Relaxed structures from a DFT study of N on O's site near the interface of Al2O3 on GaN(0001)

They can include metastable forms and reference structures, such as a clean host or a free molecule. Learned potentials proposed many of the starting structures, and made any amorphous part.

A periodic cell (Al52Ga75H4N76O78, net moment 1 μB), relaxed in HSE06:
285
Lattice="11.4785 0 0 -0.4415 11.47 0 -0.3313 -0.3754 23.6772" pbc="T T T"
N 0.793 10.091 0.04
N 8.739 2.457 0.117
N 2.53 4.003 0.1
N 10.95 4.796 0.102
N 7.858 5.503 0.053
N 6.539 0.175 0.242
N 0.336 1.691 0.199
N 4.748 6.269 0.174
N 6.961 8.555 0.158
N 3.906 9.367 0.196
N 1.684 7.067 0.26
N 10.043 7.838 0.298
N 9.153 10.884 0.296
Ga 5.159 1.488 0.677
Ga 2.158 2.193 0.709
Ga 7.356 3.742 0.672
Ga 2.543 10.629 0.744
Ga 10.475 3.023 0.756
Ga 4.313 4.474 0.758
Ga 1.215 5.245 0.791
Ga 9.579 6.005 0.794
Ga 6.554 6.752 0.775
Ga 3.481 7.574 0.819
Ga 0.34 8.361 0.833
Ga 5.67 9.831 0.829
Ga 10.965 11.341 0.798
Ga 8.302 0.735 0.854
Ga 8.683 9.081 0.89
N 5.184 1.451 2.673
N 2.113 2.21 2.682
N 10.502 2.984 2.718
N 7.395 3.738 2.681
N 4.307 4.5 2.724
N 1.226 5.272 2.742
N 6.528 6.797 2.739
N 2.54 10.632 2.714
N 10.953 11.384 2.744
N 8.288 0.701 2.783
N 9.613 6.024 2.753
N 3.436 7.572 2.76
N 0.353 8.341 2.772
N 8.721 9.099 2.814
N 5.647 9.865 2.768
Ga 3.432 0.945 3.345
Ga 5.64 3.225 3.333
Ga 6.507 0.196 3.368
Ga 0.351 1.709 3.355
Ga 8.728 2.496 3.365
Ga 2.546 3.988 3.358
Ga 10.941 4.76 3.381
Ga 7.841 5.509 3.355
Ga 4.761 6.283 3.36
Ga 1.671 7.052 3.39
Ga 10.058 7.811 3.386
Ga 6.954 8.578 3.405
Ga 3.867 9.366 3.371
Ga 0.795 10.122 3.402
Ga 9.179 10.893 3.396
N 6.515 0.196 5.322
N 3.423 0.95 5.311
N 0.347 1.708 5.319
N 8.74 2.483 5.328
N 5.641 3.237 5.301
N 2.539 3.998 5.324
N 10.943 4.762 5.34
N 7.847 5.53 5.312
N 4.757 6.303 5.318
N 1.663 7.055 5.343
N 10.062 7.821 5.34
N 3.864 9.37 5.327
N 0.784 10.12 5.35
N 9.184 10.896 5.347
N 6.964 8.602 5.351
Ga 5.185 1.461 5.95
Ga 7.406 3.752 5.946
Ga 4.313 4.513 5.926
Ga 6.53 6.809 5.945
Ga 11.389 -0.068 5.987
Ga 8.286 0.695 5.958
Ga 2.103 2.216 5.971
Ga 10.508 2.978 5.973
Ga 1.224 5.274 5.985
Ga 9.61 6.037 5.957
Ga 3.43 7.581 5.95
Ga 0.344 8.334 5.984
Ga 8.745 9.106 5.967
Ga 5.632 9.883 5.956
Ga 2.544 10.643 5.974
N -0.076 -0.072 7.947
N 8.287 0.687 7.916
N 5.173 1.469 7.905
N 2.096 2.222 7.941
N 10.518 2.972 7.939
N 7.412 3.758 7.9
N 4.312 4.529 7.878
N 9.607 6.04 7.909
N 6.54 6.834 7.892
N 3.424 7.592 7.904
N 0.348 8.332 7.942
N 8.764 9.112 7.919
N 5.628 9.9 7.907
N 2.533 10.65 7.929
N 1.217 5.278 7.963
Ga 8.736 2.471 8.528
Ga 5.636 3.255 8.498
Ga 2.57 4.001 8.544
Ga 7.843 5.55 8.545
Ga 4.769 6.323 8.485
Ga 6.977 8.637 8.506
Ga 3.862 9.381 8.539
Ga 6.509 0.216 8.555
Ga 3.418 0.953 8.579
Ga 0.346 1.693 8.621
Ga 10.902 4.771 8.573
Ga 1.676 7.074 8.575
Ga 10.061 7.807 8.573
Ga 0.787 10.106 8.604
Ga 9.193 10.9 8.569
N 5.636 3.274 10.438
N 4.786 6.347 10.409
N 6.989 8.697 10.437
N 6.476 0.267 10.517
N 8.739 2.476 10.465
N 2.604 4.004 10.519
N 10.87 4.775 10.547
N 7.813 5.557 10.506
N 10.063 7.78 10.524
N 3.851 9.397 10.482
N 9.218 10.917 10.518
N 3.392 0.962 10.553
N 0.344 1.671 10.63
N 1.695 7.051 10.566
N 0.8 10.056 10.57
Ga 7.407 3.747 11.033
Ga 1.215 5.239 11.013
Ga 5.142 1.546 11.128
Ga 10.466 2.965 11.134
Ga 4.39 4.59 11.064
Ga 6.521 6.899 11.063
Ga 3.49 7.608 11.092
Ga 8.773 9.138 11.079
Ga 5.629 9.932 11.074
Ga 8.283 0.697 11.166
Ga 2.102 2.252 11.194
Ga 0.33 8.274 11.225
Ga 2.538 10.633 11.199
Ga -0.071 -0.166 11.292
Ga 9.526 6.053 11.275
H 8.304 0.659 12.704
O 1.067 5.012 12.842
O 6.62 7.43 12.815
O 4.76 2.071 12.949
O 7.359 3.394 12.863
O 4.838 4.813 12.906
O 3.91 7.523 12.885
O 9.086 9.022 12.905
O 5.338 9.977 12.893
O 1.909 2.465 13.114
O 10.414 3.003 13.059
O 9.01 6.175 13.115
O 0.215 7.941 13.124
O -0.23 10.786 13.096
O 2.587 10.887 13.079
Al 8.172 7.724 13.662
Al 5.723 3.419 13.754
Al 0.531 3.55 13.79
Al 5.342 8.364 13.819
Al 8.763 2.914 13.9
Al 4.075 6.081 13.911
Al 0.774 6.435 13.874
Al 10.578 9.268 14.044
Al 4.166 10.794 13.981
Al 3.361 2.193 14.111
Al 1.14 11.224 14.317
O 8.687 1.332 14.736
O -0.386 5.489 14.784
N 2.416 6.228 14.77
Al 9.316 5.782 14.928
O 6.987 8.636 14.861
O 5.54 0.475 14.951
O 4.173 3.559 14.979
O 5.152 6.869 15.021
O 4.241 9.361 15.004
O 9.571 7.685 15.103
O 3.1 0.755 15.155
O 0.439 0.883 15.169
O 6.721 2.97 15.211
O 9.032 4.028 15.192
O 0.741 9.716 15.242
O 9.485 10.269 15.211
Al 10.169 0.519 15.372
O 0.841 3.435 15.528
Al 7.052 1.14 15.566
O 7.522 5.917 15.66
Al 8.026 9.61 15.948
Al 6.529 7.32 16.132
Al 7.51 4.206 16.322
Al 4.516 0.817 16.498
Al -0.143 4.812 16.472
O 7.285 11.072 16.528
Al 2.322 6.384 16.629
Al 0.548 2 16.683
Al 4.359 3.916 16.725
Al 4.019 9.081 16.692
O 10.309 1.347 16.896
O 2.493 8.153 16.862
Al 0.98 9.188 16.898
O 9.722 5.768 16.961
Al 9.634 7.544 17.045
O 0.727 6.147 17.139
O 7.981 8.25 17.101
O 6.162 1.392 17.166
O 3.83 2.327 17.285
O 5.938 4.476 17.364
O 5.306 8.003 17.351
O 10.798 8.848 17.421
O 3.956 10.718 17.431
O 3.281 5.156 17.46
O -0.215 3.465 17.682
O 8.496 3.763 17.804
Al 7.176 0.342 18.056
O 1.501 1.389 18.114
Al 9.619 2.444 18.082
O 1.566 9.876 18.483
Al 9.083 5.311 18.693
O 8.497 1.162 18.777
Al 3.277 2.311 18.961
O 9.727 7.196 18.995
Al 5.069 7.657 19.077
Al 10.274 9.265 19.11
Al 1.514 -0.014 19.222
Al 5.896 4.623 19.187
O 5.903 10.777 19.22
Al 4.082 10.645 19.344
O -0.638 10.984 19.31
O 2.104 3.65 19.37
Al 2.941 5.277 19.4
O 3.743 8.805 19.398
O 8.681 10.083 19.36
Al 0.274 3.432 19.471
O 4.659 5.997 19.451
O 1.716 6.632 19.519
O 3.39 0.599 19.598
O 10.556 2.126 19.618
O 10.648 4.912 19.62
Al 9.847 0.455 19.704
O 4.787 3.278 19.673
O 7.535 5.195 19.702
Al 1.944 8.438 19.657
Al -0.169 6.636 19.802
O 6.488 8.091 19.948
Al 7.104 9.68 19.872
O 0.125 8.49 20.071
O 1.574 -0.272 21.142
O 3.061 5.101 21.321
O 3.976 10.615 21.315
O 9.285 0.597 21.432
O 6.718 2.082 21.359
O 0.545 3.6 21.361
O 2.041 8.669 21.473
O 3.412 2.272 21.569
Al 5.232 2.943 21.558
O 8.941 3.85 21.606
O 5.809 4.764 21.55
Al 7.6 5.124 21.646
O 10.821 6.355 21.581
O 7.233 9.745 21.641
Al 3.166 0.45 21.676
O 8.026 6.915 21.732
O 10.031 9.261 21.745
O 4.823 7.64 21.751
Al 0.473 9.594 21.761
Al 8.336 2.124 21.901
Al 2.242 3.624 21.89
Al 10.597 4.542 21.86
Al 6.63 8.058 21.894
Al 4.483 5.888 21.984
Al 3.663 9.005 22.018
Al 9.636 7.525 22.145
Al 8.754 10.457 22.156
H 6.245 -0.228 22.9
H -0.011 1.298 22.857
H 1.339 6.72 22.92
N 3.093 0.51 23.659
N 5.258 2.868 23.667

A periodic cell (Al52Ga75H4N76O78, charge -1), relaxed in HSE06:
285
Lattice="11.4785 0 0 -0.4415 11.47 0 -0.3313 -0.3754 23.6772" pbc="T T T"
N 0.791 10.092 0.036
N 8.739 2.458 0.116
N 2.53 4.004 0.091
N 10.948 4.798 0.09
N 7.858 5.505 0.054
N 6.538 0.176 0.24
N 0.335 1.692 0.195
N 4.748 6.27 0.169
N 6.962 8.556 0.156
N 3.905 9.369 0.189
N 1.683 7.069 0.254
N 10.041 7.839 0.295
N 9.151 10.885 0.293
Ga 5.157 1.489 0.675
Ga 2.159 2.196 0.701
Ga 10.475 3.027 0.748
Ga 7.354 3.744 0.668
Ga 2.542 10.629 0.737
Ga 4.311 4.476 0.75
Ga 1.213 5.245 0.778
Ga 9.579 6.005 0.787
Ga 6.552 6.753 0.769
Ga 3.481 7.576 0.811
Ga 0.34 8.362 0.827
Ga 5.668 9.832 0.823
Ga 10.964 11.342 0.791
Ga 8.3 0.736 0.851
Ga 8.682 9.082 0.886
N 5.182 1.453 2.671
N 2.111 2.212 2.676
N 10.501 2.986 2.713
N 7.394 3.739 2.678
N 4.305 4.503 2.719
N 1.224 5.274 2.733
N 9.612 6.026 2.748
N 6.527 6.799 2.734
N 2.538 10.634 2.709
N 10.952 11.386 2.739
N 8.286 0.703 2.781
N 3.435 7.574 2.754
N 0.352 8.344 2.767
N 8.72 9.101 2.811
N 5.646 9.867 2.764
Ga 3.43 0.947 3.343
Ga 5.638 3.228 3.33
Ga 6.505 0.198 3.366
Ga 0.35 1.711 3.351
Ga 8.727 2.498 3.362
Ga 2.545 3.99 3.352
Ga 10.941 4.762 3.377
Ga 7.84 5.511 3.35
Ga 4.76 6.285 3.355
Ga 1.67 7.054 3.384
Ga 10.057 7.813 3.382
Ga 6.953 8.58 3.402
Ga 3.865 9.369 3.367
Ga 0.793 10.125 3.398
Ga 9.178 10.896 3.394
N 6.513 0.2 5.319
N 3.421 0.953 5.307
N 0.346 1.709 5.313
N 8.737 2.486 5.324
N 5.639 3.24 5.296
N 2.537 4 5.316
N 10.941 4.764 5.334
N 7.845 5.532 5.306
N 4.755 6.306 5.311
N 1.661 7.058 5.336
N 10.061 7.825 5.334
N 6.963 8.605 5.346
N 3.862 9.374 5.322
N 0.782 10.123 5.345
N 9.183 10.899 5.345
Ga 7.403 3.755 5.947
Ga 4.311 4.516 5.923
Ga 6.528 6.811 5.944
Ga 3.429 7.583 5.948
Ga 11.388 -0.065 5.99
Ga 8.285 0.698 5.96
Ga 5.182 1.466 5.952
Ga 2.1 2.22 5.972
Ga 10.506 2.978 5.97
Ga 1.223 5.277 5.983
Ga 9.608 6.041 5.953
Ga 0.342 8.337 5.982
Ga 8.745 9.108 5.968
Ga 5.63 9.887 5.955
Ga 2.541 10.647 5.975
N -0.077 -0.068 7.949
N 8.285 0.689 7.915
N 5.168 1.475 7.905
N 2.091 2.227 7.938
N 10.514 2.97 7.929
N 7.408 3.761 7.898
N 4.309 4.533 7.869
N 9.603 6.045 7.898
N 6.539 6.837 7.887
N 3.425 7.596 7.897
N 0.346 8.336 7.935
N 8.765 9.115 7.916
N 5.627 9.905 7.901
N 2.529 10.655 7.927
N 1.215 5.282 7.955
Ga 8.734 2.474 8.534
Ga 5.63 3.263 8.508
Ga 7.843 5.553 8.549
Ga 4.768 6.323 8.487
Ga 6.977 8.641 8.506
Ga 3.861 9.386 8.538
Ga 6.504 0.222 8.556
Ga 3.411 0.959 8.587
Ga 0.343 1.697 8.632
Ga 2.57 4.006 8.55
Ga 10.895 4.771 8.563
Ga 1.675 7.08 8.574
Ga 10.063 7.808 8.579
Ga 0.784 10.106 8.613
Ga 9.192 10.902 8.577
N 5.626 3.287 10.442
N 4.789 6.348 10.404
N 6.99 8.703 10.43
N 6.47 0.275 10.513
N 8.735 2.479 10.466
N 2.603 4.013 10.515
N 10.855 4.771 10.516
N 7.815 5.56 10.504
N 10.067 7.779 10.525
N 3.852 9.408 10.474
N 9.218 10.918 10.524
N 3.379 0.972 10.556
N 0.338 1.675 10.636
N 1.699 7.061 10.551
N 0.798 10.053 10.575
Ga 7.4 3.752 11.038
Ga 1.202 5.249 10.99
Ga 5.133 1.556 11.132
Ga 4.381 4.604 11.106
Ga 6.521 6.901 11.066
Ga 3.495 7.614 11.09
Ga 8.775 9.135 11.088
Ga 5.63 9.936 11.073
Ga 8.278 0.702 11.167
Ga 2.091 2.271 11.219
Ga 10.462 2.974 11.153
Ga 2.537 10.638 11.203
Ga -0.068 -0.166 11.305
Ga 9.534 6.048 11.281
Ga 0.334 8.265 11.254
H 8.293 0.655 12.704
O 0.975 5.034 12.777
O 6.662 7.446 12.802
O 4.745 2.074 12.939
O 7.341 3.4 12.861
O 4.801 4.833 12.941
O 3.96 7.55 12.854
O 9.113 9.015 12.908
O 5.364 9.985 12.892
O 1.891 2.502 13.127
O 10.392 3.015 13.066
O 9.021 6.16 13.118
O 0.227 7.923 13.136
O -0.214 10.781 13.104
O 2.598 10.884 13.08
Al 8.2 7.716 13.667
Al 5.697 3.432 13.767
Al 0.497 3.645 13.824
Al 5.365 8.351 13.806
Al 8.738 2.911 13.911
Al 0.874 6.415 13.918
Al 3.981 6.138 13.959
Al 4.18 10.784 13.975
Al 3.342 2.195 14.109
Al 10.612 9.241 14.053
Al 1.151 11.211 14.335
O 8.692 1.313 14.73
O -0.365 5.431 14.773
N 2.408 6.141 14.783
O 5.54 0.473 14.946
Al 9.346 5.762 14.927
O 7.017 8.636 14.857
O 4.216 3.479 15.004
O 5.191 6.881 14.995
O 4.257 9.359 15
O 9.604 7.662 15.104
O 0.444 0.842 15.205
O 3.093 0.75 15.156
O 6.754 2.96 15.194
O 9.032 4.018 15.201
O 9.5 10.252 15.218
O 0.758 9.697 15.252
Al 10.172 0.505 15.378
Al 7.053 1.136 15.558
O 0.817 3.391 15.552
O 7.543 5.915 15.674
Al 8.036 9.608 15.952
Al 6.536 7.317 16.117
Al 7.511 4.203 16.318
Al 4.509 0.822 16.488
Al -0.099 4.807 16.483
Al 2.321 6.369 16.538
O 7.288 11.069 16.53
Al 0.538 1.983 16.691
Al 4.328 3.919 16.725
Al 4.016 9.065 16.679
O 10.295 1.342 16.904
O 2.505 8.147 16.932
Al 1 9.164 16.907
O 9.743 5.757 16.967
Al 9.652 7.534 17.034
O 8.002 8.249 17.102
O 6.159 1.392 17.157
O 0.741 6.151 17.177
O 3.82 2.321 17.303
O 5.321 8.006 17.348
O 5.927 4.466 17.352
O 10.81 8.841 17.428
O 3.956 10.713 17.425
O 3.271 5.157 17.484
O -0.223 3.462 17.703
O 8.488 3.763 17.811
Al 7.169 0.343 18.049
O 1.486 1.394 18.14
Al 9.613 2.447 18.086
O 1.568 9.885 18.499
Al 9.088 5.31 18.688
O 8.486 1.161 18.782
Al 3.279 2.31 18.974
O 9.731 7.187 19.002
Al 5.071 7.654 19.067
Al 10.273 9.26 19.106
Al 1.507 -0.015 19.231
Al 5.894 4.621 19.167
O 5.899 10.778 19.218
Al 4.076 10.641 19.329
O -0.645 10.98 19.318
O 2.106 3.645 19.396
Al 2.932 5.287 19.371
O 3.753 8.804 19.421
O 8.678 10.079 19.365
Al 0.273 3.416 19.476
O 4.666 5.996 19.461
O 3.391 0.597 19.607
O 10.542 2.122 19.629
O 1.711 6.631 19.554
Al 1.948 8.434 19.647
Al 9.838 0.451 19.702
O 4.801 3.272 19.68
O 10.641 4.901 19.65
O 7.53 5.196 19.7
Al -0.161 6.633 19.798
O 6.487 8.089 19.949
Al 7.098 9.681 19.867
O 0.123 8.494 20.075
O 1.569 -0.266 21.149
O 3.062 5.101 21.319
O 3.981 10.619 21.32
O 9.28 0.594 21.434
O 6.714 2.071 21.369
O 0.54 3.583 21.369
O 2.04 8.675 21.47
O 3.416 2.271 21.57
Al 5.234 2.944 21.551
O 8.933 3.848 21.607
O 5.812 4.76 21.563
Al 7.597 5.124 21.636
O 10.825 6.36 21.585
O 7.228 9.746 21.64
Al 3.17 0.449 21.668
O 8.026 6.914 21.731
O 10.026 9.261 21.749
Al 0.471 9.592 21.75
Al 10.593 4.544 21.835
O 4.827 7.64 21.758
Al 8.335 2.122 21.898
Al 2.243 3.625 21.872
Al 6.629 8.058 21.888
Al 4.483 5.887 21.972
Al 3.665 9.007 22.005
Al 9.637 7.525 22.141
Al 8.75 10.454 22.153
H 6.241 -0.224 22.898
H -0.01 1.301 22.853
H 1.337 6.723 22.913
N 3.093 0.511 23.658
N 5.258 2.869 23.67

A periodic cell (Al52Ga75H4N76O78, charge -1), relaxed in HSE06:
285
Lattice="11.4785 0 0 -0.4415 11.47 0 -0.3313 -0.3754 23.6772" pbc="T T T"
N 0.794 10.091 0.038
N 8.745 2.46 0.119
N 2.529 4.004 0.076
N 10.956 4.79 0.115
N 7.866 5.502 0.051
N 6.542 0.176 0.239
N 0.339 1.69 0.196
N 4.751 6.27 0.173
N 6.966 8.558 0.156
N 3.907 9.369 0.187
N 1.687 7.066 0.254
N 10.048 7.835 0.289
N 9.156 10.89 0.281
Ga 5.161 1.486 0.677
Ga 2.162 2.197 0.701
Ga 7.358 3.742 0.675
Ga 4.311 4.474 0.749
Ga 2.546 10.629 0.739
Ga 10.48 3.016 0.767
Ga 1.226 5.244 0.792
Ga 9.583 6.006 0.799
Ga 6.558 6.753 0.771
Ga 3.484 7.578 0.816
Ga 0.345 8.36 0.83
Ga 5.67 9.83 0.826
Ga 10.967 11.34 0.795
Ga 8.304 0.733 0.851
Ga 8.688 9.085 0.881
N 5.187 1.447 2.668
N 2.116 2.207 2.673
N 10.507 2.978 2.72
N 7.399 3.733 2.676
N 4.309 4.495 2.714
N 1.231 5.268 2.738
N 6.533 6.792 2.732
N 2.543 10.627 2.707
N 10.957 11.379 2.738
N 8.292 0.696 2.778
N 9.617 6.02 2.751
N 3.44 7.568 2.755
N 0.357 8.336 2.766
N 8.727 9.096 2.805
N 5.651 9.86 2.763
Ga 3.434 0.941 3.344
Ga 5.642 3.221 3.333
Ga 6.511 0.19 3.368
Ga 0.357 1.702 3.358
Ga 8.731 2.49 3.368
Ga 2.551 3.981 3.359
Ga 10.947 4.755 3.385
Ga 7.844 5.504 3.357
Ga 4.765 6.278 3.357
Ga 1.676 7.048 3.392
Ga 10.063 7.808 3.387
Ga 6.96 8.573 3.403
Ga 3.871 9.362 3.371
Ga 0.799 10.117 3.401
Ga 9.184 10.888 3.398
N 6.521 0.187 5.316
N 3.426 0.941 5.303
N 0.352 1.696 5.314
N 8.743 2.474 5.322
N 5.645 3.229 5.292
N 2.542 3.987 5.317
N 10.947 4.752 5.338
N 7.851 5.52 5.307
N 4.761 6.294 5.309
N 1.667 7.046 5.339
N 10.067 7.812 5.335
N 6.971 8.591 5.344
N 3.868 9.361 5.321
N 0.788 10.11 5.344
N 9.19 10.886 5.344
Ga 4.316 4.504 5.927
Ga 6.534 6.798 5.949
Ga -0.083 -0.079 5.997
Ga 8.293 0.685 5.961
Ga 5.188 1.453 5.951
Ga 2.107 2.207 5.979
Ga 10.512 2.964 5.976
Ga 7.41 3.742 5.951
Ga 1.229 5.264 5.99
Ga 9.613 6.028 5.961
Ga 3.435 7.571 5.954
Ga 0.349 8.325 5.988
Ga 8.751 9.095 5.973
Ga 5.637 9.873 5.956
Ga 2.548 10.634 5.977
N 8.299 0.673 7.909
N 5.176 1.457 7.894
N 2.099 2.208 7.937
N 10.522 2.95 7.93
N 7.417 3.744 7.896
N 4.313 4.516 7.866
N 9.608 6.027 7.904
N 6.545 6.816 7.889
N 3.431 7.578 7.9
N 0.352 8.318 7.938
N 8.771 9.096 7.918
N 5.635 9.884 7.897
N 2.536 10.636 7.923
N -0.067 -0.088 7.951
N 1.221 5.264 7.956
Ga 6.516 0.205 8.547
Ga 8.741 2.457 8.541
Ga 5.636 3.244 8.506
Ga 4.774 6.301 8.493
Ga 6.983 8.621 8.509
Ga 3.867 9.371 8.541
Ga 3.422 0.94 8.592
Ga 0.353 1.678 8.641
Ga 2.576 3.985 8.556
Ga 10.901 4.749 8.566
Ga 7.848 5.532 8.559
Ga 1.681 7.061 8.58
Ga 10.07 7.79 8.585
Ga 0.795 10.088 8.62
Ga 9.2 10.884 8.579
N 5.633 3.268 10.424
N 4.792 6.322 10.409
N 6.997 8.676 10.433
N 6.495 0.25 10.484
N 3.396 0.941 10.544
N 8.743 2.46 10.472
N 2.604 3.991 10.515
N 10.861 4.742 10.517
N 7.821 5.538 10.514
N 10.074 7.755 10.532
N 3.857 9.389 10.475
N 9.228 10.891 10.523
N 0.351 1.649 10.637
N 1.703 7.037 10.556
N 0.809 10.026 10.581
Ga 1.207 5.223 10.993
Ga 7.393 3.726 11.054
Ga 4.385 4.567 11.106
Ga 6.523 6.878 11.07
Ga 3.501 7.595 11.085
Ga 8.781 9.112 11.091
Ga 5.64 9.926 11.056
Ga 8.285 0.678 11.163
Ga 5.163 1.526 11.151
Ga 2.127 2.236 11.235
Ga 10.472 2.942 11.159
Ga 2.545 10.626 11.218
Ga 9.544 6.021 11.276
Ga 0.342 8.241 11.264
Ga -0.5 11.28 11.303
H 8.311 0.629 12.7
O 0.91 5.043 12.779
O 6.651 7.421 12.812
O 4.856 1.903 12.917
O 7.315 3.381 12.869
O 4.764 4.772 12.947
O 3.963 7.535 12.851
O 9.109 8.98 12.915
O 5.372 10.005 12.873
O 1.833 2.511 13.072
O 10.369 3.001 13.089
O 9.052 6.137 13.135
O -0.221 10.731 13.098
O 2.576 10.852 13.104
O 0.214 7.879 13.151
Al 8.189 7.689 13.667
Al 5.584 3.292 13.75
Al 0.467 3.645 13.819
Al 5.341 8.374 13.795
Al 8.698 2.901 13.898
Al 3.996 6.112 13.943
Al 0.87 6.387 13.936
Al 4.196 10.878 13.924
Al 10.605 9.216 14.06
Al 1.144 11.154 14.334
Al 2.774 2.425 14.59
O 8.642 1.315 14.742
N 2.415 6.117 14.772
O 7.012 8.637 14.846
O -0.313 5.244 14.861
Al 9.344 5.729 14.92
O 5.506 0.47 15.019
O 4.142 3.486 15.034
O 5.166 6.895 15.005
O 4.27 9.416 14.964
O 9.649 7.619 15.111
O 0.4 0.78 15.189
O 6.678 2.966 15.211
O 8.971 4.012 15.195
O 9.46 10.245 15.214
O 2.995 0.765 15.254
O 0.72 9.64 15.252
Al 10.132 0.502 15.365
O 1.29 3.142 15.397
Al 7.008 1.166 15.582
O 7.543 5.939 15.683
Al 7.986 9.641 15.945
Al 6.521 7.333 16.107
Al 7.459 4.218 16.292
Al 4.473 0.844 16.499
Al 2.369 6.453 16.504
O 7.258 11.092 16.55
Al -0.155 5.057 16.649
Al 4.051 9.128 16.643
Al 0.588 1.957 16.654
Al 4.306 3.958 16.741
O 10.297 1.428 16.849
O 2.566 8.202 16.902
Al 0.982 9.102 16.907
O 9.721 5.815 16.987
Al 9.629 7.599 17.023
O 0.725 6.454 17.09
O 7.984 8.281 17.09
O 6.133 1.428 17.198
O 3.798 2.36 17.33
O 5.328 8.046 17.344
O 5.904 4.503 17.365
O 10.768 8.902 17.446
O 3.961 10.737 17.45
O -0.06 3.538 17.542
O 3.22 5.2 17.486
O 8.487 3.813 17.789
Al 9.557 2.462 18.036
Al 7.139 0.361 18.064
O 1.457 1.389 18.141
O 1.551 9.865 18.499
Al 9.061 5.352 18.704
O 8.48 1.18 18.761
Al 3.325 2.332 19.022
O 9.702 7.22 19.021
Al 5.068 7.677 19.056
Al 10.262 9.288 19.127
Al 1.511 -0.018 19.22
Al 5.893 4.641 19.182
O 5.894 10.794 19.242
Al 4.073 10.646 19.337
O -0.647 11.007 19.34
Al 0.3 3.445 19.398
O 2.13 3.66 19.401
Al 2.93 5.318 19.378
O 3.748 8.81 19.445
O 8.671 10.114 19.375
O 10.538 2.186 19.525
O 10.689 4.94 19.501
O 4.663 6.014 19.452
O 1.69 6.639 19.538
O 3.386 0.603 19.607
Al 9.842 0.492 19.683
O 4.824 3.28 19.698
O 7.529 5.205 19.714
Al 1.942 8.443 19.656
Al -0.181 6.656 19.803
O 6.484 8.103 19.948
Al 7.096 9.694 19.871
O 0.113 8.5 20.088
O 1.574 -0.269 21.151
O 0.528 3.602 21.33
O 3.06 5.122 21.318
O 3.977 10.627 21.326
O 9.306 0.626 21.42
O 6.729 2.089 21.371
O 2.036 8.668 21.479
O 3.413 2.279 21.552
Al 5.245 2.953 21.572
O 8.953 3.858 21.596
O 5.813 4.773 21.567
O 10.789 6.324 21.563
O 7.231 9.759 21.642
Al 3.167 0.453 21.673
Al 7.6 5.132 21.654
O 8.019 6.922 21.733
O 10.023 9.262 21.747
O 4.83 7.645 21.763
Al 0.473 9.596 21.759
Al 8.345 2.135 21.908
Al 2.235 3.636 21.853
Al 10.604 4.525 21.894
Al 6.628 8.069 21.89
Al 4.483 5.897 21.983
Al 3.664 9.01 22.003
Al 9.632 7.524 22.137
Al 8.758 10.473 22.138
H 6.245 -0.229 22.897
H -0.012 1.297 22.854
H 1.35 6.719 22.913
N 3.095 0.514 23.656
N 5.261 2.868 23.665
